Simulation summary

* Cs2NiSb2 [I4/mmm]: DFT (r2SCAN) (remark: the magnetic order is undecided) maximum local magnetic moment 0.17 μ_B, magnetic polarization J 0.01 T, magnetic energy difference ΔE = E_other − E_FM (lowest-energy other order) 0.0 meV per magnetic atom
* CaTi2O4 [Cmcm]: r2SCAN+U+rVV10 maximum local magnetic moment 0.63 μ_B, magnetic polarization J 0.00 T, magnetic energy difference ΔE = E_other − E_FM (lowest-energy other order) -116 meV per magnetic atom